Computed values

| Formula | Symmetry | System | Theory | Remark | Result |
|---|---|---|---|---|---|
| Hf5N6Nb | R32 | - | HSE06 | - | ΔHf -1.65 eV atom⁻¹ |
| UNI | P4/nmm | sheet, 2 layers | rVV10 | doubtful | E_vac − EF 4.47 eV |
| K2PdNiH6 | P-3m1 | (11-20) surface, 8.4 Å film | PBEsol | - | E_vac − EF 2.63 eV |
| Mg2CeSi2 | P4/mmm | - | optB88-vdW+U | - | magnetic moment per atom 0.10 μ_B/atom |
| C3Cr2Ta2(110) slab | C2/m | 8.6 Å thick film | r²SCAN | - | average DOS within approximately ±0.2 eV of the Fermi level 0.695 states/eV per atom |
| Sr2Ni4Ga3Sn | C222 | - | optB88-vdW | - | average DOS within approximately ±0.4 eV of the Fermi level 0.585 states/eV per atom |
| CsF6KSi | F-43m | - | PBEsol | - | electron effective mass 0.54 m0 |
| monoclinic InO4V | C2/m | Ge dopant on an In site (Ge_In) (site 2 of 2), substituted fraction x = 1/4 | HLE17 | - | total spin magnetic moment of the cell 1 Bohr magnetons; highest spin moment of any atom 0.400 Bohr magnetons |
| AsBaFMg(100) slab | P4/nmm | 8.7 Å thick film | r²SCAN | - | conduction band minimum below the vacuum level 2.13 eV |
| Fe2MnNi3(110) slab | Amm2 | 7.4 Å thick film | HSE06 | - | average DOS within approximately ±0.2 eV of the Fermi level 0.251 states/eV per atom; spin polarisation near the Fermi level 6.53 %; highest spin moment of any atom 4.096 Bohr magnetons |
| NTa(110) slab | I4_1md | 17.4 Å thick film | r2SCAN+SOC | doubtful: it includes the strain energy of another functional's geometry | surface energy 3.18 J/m² |
| Fe2NiPt(100) slab | I4/mmm | 3.6 Å thick film | PET-OMat-S (machine-learned potential) | - | surface energy 2.28 J/m² |
| Fe2Mn6Pd | C2/m | - | PBEsol | not the ground state; doubtful | cell parameter a 7.914 angstrom; lattice parameter b 3.491 angstrom; lattice parameter c 7.567 angstrom; theoretical density 9.206 g cm⁻³; average nearest-neighbor distance 2.409 angstrom; angle β between the conventional lattice vectors a and c 109.1 deg |
| CoErIn5 | P4/mmm | Mn dopant on a Co site (MnCo), substituted fraction x = 1/4 | r²SCAN | doubtful: it includes the strain energy of another functional's geometry | substitution energy 0.07 eV |
| Al4As3In2P3 | Cm | - | PBE0 | - | theoretical bandgap 2.63 eV |
| AuInNi2Sb | P3m1 | Sn dopant on a Sb site (SnSb), substituted fraction x = 1/6 | HSE06 | - | substitution energy -0.01 eV |
| VW8(110) slab | I4/mmm | 6.6 Å thick film | r²SCAN | - | average nearest-neighbor distance 2.664 angstrom; geometric slab thickness excluding atomic radii 4.319 angstrom; min. internuclear distance 2.647 angstrom |
| BaSr2Au6 | P6/mmm | - | r²SCAN | doubtful | average DOS within approximately ±0.2 eV of the Fermi level 0.230 states/eV per atom |
| AgS4TiY | Imma | - | SCAN | - | ΔHf -1.53 eV atom⁻¹ |
| WC-type HfS | P-6m2 | P substituting for S, 1 in 18 | r²SCAN | - | average DOS within approximately ±0.4 eV of the Fermi level 0.177 states/eV per atom |
| Co2Pt2Ni5 | C2/m | (100) surface, 10.2 Å film | r²SCAN | - | theoretical bandgap 0.00 eV |
| Y10In3Te3 | P-62m | neutral Te vacancy, 32-atom cell, from the pure elements | PBEsol | - | defect formation energy 4.26 eV |
| NbPt9Zr2 | P4/mmm | neutral C at an interstitial site (C_i), 24-atom simulation cell | r2SCAN+rVV10 | doubtful: the average over energy may be far from the value at the Fermi level itself, and can even change the other way | average DOS within approximately ±0.4 eV of the Fermi level 0.415 states/eV per atom |
| Fe4GeSiZr | Cmmm | - | r²SCAN | - | average DOS within approximately ±0.4 eV of the Fermi level 0.652 states/eV per atom; spin polarisation near the Fermi level -26.37 %; highest spin moment of any atom 2.616 Bohr magnetons |